Calculated properties

compound	symmetry	case	method	remark	result
Al5Cu3Co	I-4m2	(100) surface, 6.0 Å film	PBEsol	-	mean NN distance 2.399 Å; film thickness t from the outermost nuclear positions 5.097 Å; shortest nearest-neighbor distance 2.216 Å
Mg4IrCu	P4/mmm	(110) surface, 9.1 Å film	r2SCAN	-	mean NN distance 2.619 Å; film thickness t from the outermost nuclear positions 6.996 Å; shortest nearest-neighbor distance 2.561 Å
InAg3	P63/mmc	(10-10) surface, 10.2 Å film	r2SCAN	-	mean NN distance 2.892 Å; film thickness t from the outermost nuclear positions 8.464 Å; shortest nearest-neighbor distance 2.864 Å
ZnNiPtTi	I-4m2	(100) surface, 7.6 Å film	r2SCAN	-	mean NN distance 2.554 Å; film thickness t from the outermost nuclear positions 6.211 Å; shortest nearest-neighbor distance 2.473 Å
PtSSe	Pm	two-dimensional structure, 1 layer	HSE06+D3	-	mean NN distance 2.409 Å; geometric thickness (center to center of the outermost atoms) 2.854 Å; cell length a 3.589 Å; lattice parameter b 12.44 Å
NiVGe	Pnma	(010) surface, 5.4 Å film	r2SCAN	-	mean NN distance 2.373 Å; film thickness t from the outermost nuclear positions 3.976 Å; shortest nearest-neighbor distance 2.256 Å
Ir6Zr2B	Fm-3m	(111) surface, 4.6 Å film	r2SCAN	-	mean NN distance 2.228 Å; film thickness t from the outermost nuclear positions 2.389 Å; shortest nearest-neighbor distance 2.088 Å
Ga2Pt2CaBa	P-3m1	(11-20) surface, 8.8 Å film	r2SCAN	-	mean NN distance 2.698 Å; film thickness t from the outermost nuclear positions 6.861 Å; shortest nearest-neighbor distance 2.435 Å
Cd2SSe	P3m1	(11-20) surface, 6.3 Å film	r2SCAN	-	mean NN distance 2.525 Å; film thickness t from the outermost nuclear positions 4.689 Å; shortest nearest-neighbor distance 2.462 Å
Al8Mo2Nb	C2/m	(100) surface, 9.1 Å film	r2SCAN	-	mean NN distance 2.625 Å; film thickness t from the outermost nuclear positions 8.436 Å; shortest nearest-neighbor distance 2.569 Å
IrRuLa4	Cmmm	(100) surface, 14.1 Å film	r2SCAN	-	mean NN distance 2.759 Å; film thickness t from the outermost nuclear positions 13.18 Å; shortest nearest-neighbor distance 2.499 Å
Al2PdZr2	P4/mbm	(100) surface, 16.2 Å film	r2SCAN	-	mean NN distance 2.625 Å; film thickness t from the outermost nuclear positions 15.07 Å; shortest nearest-neighbor distance 2.458 Å
Pt2RhRu5	P3m1	(11-20) surface, 5.4 Å film	r2SCAN	-	mean NN distance 2.526 Å; film thickness t from the outermost nuclear positions 4.064 Å; shortest nearest-neighbor distance 2.430 Å
CdCu2SiSe3Te	Cm	(010) surface, 4.1 Å film	HSE06	-	mean NN distance 2.385 Å; film thickness t from the outermost nuclear positions 3.769 Å; shortest nearest-neighbor distance 2.299 Å
CaLa4Te5	I4/mmm	(110) surface, 12.7 Å film	r2SCAN	-	mean NN distance 3.179 Å; film thickness t from the outermost nuclear positions 10.41 Å; shortest nearest-neighbor distance 3.081 Å
Ga2Ta3N	P4132	(001) surface, 3.5 Å film	r2SCAN	-	mean NN distance 2.282 Å; film thickness t from the outermost nuclear positions 2.655 Å; shortest nearest-neighbor distance 1.998 Å
NiHf4Ge	I422	(100) surface, 12.9 Å film	r2SCAN	-	mean NN distance 2.677 Å; film thickness t from the outermost nuclear positions 11.35 Å; shortest nearest-neighbor distance 2.577 Å
HfCrSi	Pnma	(010) surface, 5.1 Å film	r2SCAN	doubtful	mean NN distance 2.556 Å; film thickness t from the outermost nuclear positions 3.749 Å; shortest nearest-neighbor distance 2.492 Å
ScPd2Sn	P63/mmc	(10-10) surface, 7.7 Å film	r2SCAN	-	mean NN distance 2.652 Å; film thickness t from the outermost nuclear positions 6.142 Å; shortest nearest-neighbor distance 2.611 Å
WTa2Si2	P4/mbm	(100) surface, 13.1 Å film	r2SCAN	-	mean NN distance 2.507 Å; film thickness t from the outermost nuclear positions 11.80 Å; shortest nearest-neighbor distance 2.406 Å
Au2Nb	P6/mmm	(11-20) surface, 6.9 Å film	r2SCAN	-	mean NN distance 2.743 Å; film thickness t from the outermost nuclear positions 4.941 Å; shortest nearest-neighbor distance 2.743 Å
NaP	P212121	(001) surface, 5.0 Å film	HSE06	-	mean NN distance 2.531 Å; film thickness t from the outermost nuclear positions 4.088 Å; shortest nearest-neighbor distance 2.236 Å
magnesium nitride	P63/mmc	(10-10) surface, 12.0 Å film	HSE06	-	mean NN distance 2.044 Å; film thickness t from the outermost nuclear positions 10.81 Å; shortest nearest-neighbor distance 1.930 Å
YMg5	-	(101) surface slab, about 13 Å thick ({301} on the underlying tetragonal axes), with Ag for the outermost Mg	PBEsol	-	mean NN distance 2.917 Å; geometric thickness (center to center of the outermost atoms) 11.11 Å; nearest-neighbour distance from a substitution site to the rest of the slab 2.700 Å